DFT results

AgCsTe (C2/m)
functional: HSE06
computed band gap: 1.57 eV

Y2MgBe2Si2O10 (P21/c)
functional: r²SCAN
density: 3.99 g/cm³
energy above competing phases: 82 meV/atom
cohesive energy: 6.52 eV/atom

Al7Ge2P7 (R3m)
functional: r²SCAN+rVV10
volume: 20.8 Å³/atom

Cu3Gd11CeBaO24 (P1)
functional: HSE06
remark: the magnetic order is undecided
net moment: 0.17 μB/atom

MgAg2SiSe3S (Cm)
functional: evGW0 from r²SCAN
least direct gap by evGW0: 2.42 eV

In2Ni3S2 (R-3m)
functional: r²SCAN
bulk modulus: 87 GPa

MoCu2O4 (Pn-3m)
functional: HSE06
volume: 39.4 Å³/atom

PbSiC2 (I-42d), (101) surface
functional: r²SCAN
remark: may be polar
surface energy: 1.29 J/m2

Zn3B2N4 (R-3m)
functional: HSE06
volume: 12.6 Å³/atom

Zr11Hg4N10 (P-3m1)
functional: r²SCAN
density: 8.96 g/cm³
energy above competing phases: 23 meV/atom
cohesive energy: 6.06 eV/atom
states at Fermi level: 0.34 per eV per atom

(010) Al3Au2CoRe surface (Cmcm), treated as non-magnetic
functional: r²SCAN
work function: 5.06 eV

CuTe (P3m1)
functional: r²SCAN+rVV10
density: 6.80 g/cm³
cohesive energy: 3.34 eV/atom
states at Fermi level: 0.665 per eV per atom
lab value: CuTe (Pmmn): cohesive energy = 578 kJ/mol (heats of formation); CuTe (orthorhombic, Pmmn): density = 7.09 g/cm³ (298 K)

Ag3Mg2La3LiAs6 (P31m), neutral missing La atom, La-rich chemical potentials
functional: r²SCAN
defect formation energy: 6.71 eV

Zn3Sn(CN2)4 (C2)
functional: r²SCAN
energy of formation: -0.01 eV/atom

Ni2V5Ge (Pmm2)
functional: r²SCAN
density: 7.40 g/cm³
energy above competing phases: 65 meV/atom
cohesive energy: 4.80 eV/atom
states at Fermi level: 0.90 per eV per atom

GaTaMn2 (Fm-3m)
functional: r²SCAN
net moment: 1.27 μB/atom